triclinic Ta2LaSrO3N3 [P1] | HSE06 with spin–orbit coupling | intrinsic carrier concentration n_i at T = 900 K: 5.8e+14 cm^-3
monoclinic V3GaO8 [Cm] | GW (G₀W₀@r2SCAN) | theoretical minimum direct band gap: 0.81 eV | theoretical electronic band gap E_g with SOC included: 0.73 eV
trigonal Al2Cr3TiC2 [P3m1] | r2SCAN with spin–orbit coupling | magneto-crystalline anisotropy energy density K_MCA: 0.19 MJ/m³ | magnetic anisotropy energy (MAE): 0.037 meV per magnetic atom
rhombohedral AuPd2RhBa6 [R3] | r²SCAN | electric field gradient V_zz at Rh: -1.46 ×10²¹ V/m² | asymmetry parameter of the electric field gradient at Rh: 0.00 | electric field gradient V_zz at Au: -7.80 ×10²¹ V/m² | asymmetry parameter of the electric field gradient at Au: 0.00 | magnitude of e²qQ/h at the Au site: 103 MHz | highest pure quadrupole resonance frequency of gold: 51.6 MHz
4H-Ge [P63/mmc], electrons | HSE06 with spin–orbit coupling | largest ratio of power factor to scattering time at 300 K with a thermopower of at least 100 μV/K in magnitude: 22 ×10¹⁰ W/(m K² s)
trigonal Ru2NiBa3O9 [P-3m1] | r²SCAN | antiferromagnetic ordering temperature: 265 K | Θ_CW: -117 K | bandwidth of spin-wave excitations: 159 meV | highest magnon speed: 16 km s⁻¹
TiGeO4 [Cmmm], Al on Ti's site, in the growth that favours it most | r2SCAN with HSE06 band edges | ΔE_f(q = 0) with the Fermi energy at the VBM: 1.67 eV
tetragonal NaI3O8 [P-4], O interstitial, at the chemical potentials of the host's decomposition phases | r2SCAN with HSE06 band edges | ΔE_f(q = +1) with the Fermi energy at the VBM: -0.42 eV
tetragonal AgIrYCa [P4mm], Ir-193 Moessbauer spectrometry | r²SCAN | iridium quadrupole splitting Δ: 0.64 mm/s | electric field gradient V_zz at Ir: 4.17 ×10²¹ V/m² | asymmetry parameter of the electric field gradient at Ir: 0.00
Pd3AuAs8 [R-3], 197Au Mössbauer spectrum | r²SCAN | gold quadrupole splitting Δ: -0.14 mm/s | electric field gradient V_zz at Au: -1.29 ×10²¹ V/m² | asymmetry parameter of the electric field gradient at Au: 0.00
Fe5Ir [Cmmm] | r2SCAN with spin–orbit coupling | magneto-crystalline anisotropy energy density K_MCA: 2.21 MJ/m³ | magnetic anisotropy energy (MAE): 0.20 meV per magnetic atom | anisotropy field B_a: 2.4 T | dimensionless magnetic hardness (κ): 0.72 | theoretical limit of the magnetic energy product (BH)_max: 1053 kJ/m³
monoclinic Pd8Fe2As [C2/m] | r2SCAN with spin–orbit coupling | Fe orbital magnetic moment (spin quantization axis along b): 0.055 μ_B | As orbital magnetic moment (spin quantization axis along b): -0.003 μ_B | Fe orbital magnetic moment (spin quantization axis along [0.14 0 1]): 0.059 μ_B | As orbital magnetic moment (spin quantization axis along [0.14 0 1]): -0.001 μ_B
trigonal BaMoP2O8 [P-3] | r2SCAN+U | C44: 23.4 GPa | C14: 6.2 GPa
tetragonal Al5Fe [I4/mcm] | r²SCAN | average QTAIM charge of Fe: -4.56 e
tetragonal Ga2SbAs [I-42d] | r2SCAN+rVV10 and r2SCAN | polaron-renormalized hole effective mass: 0.30 m₀
Ba4PtN [C2/m] | r2SCAN+rVV10 | product of resistivity and electron mean free path along the least favourable axis: 285 ×10⁻¹⁶ Ω m²